LDA run on Al2PAs (space group Pmn21) (remark: without LO-TO splitting) finished: highest-frequency Γ mode without LO–TO splitting = 435 cm^-1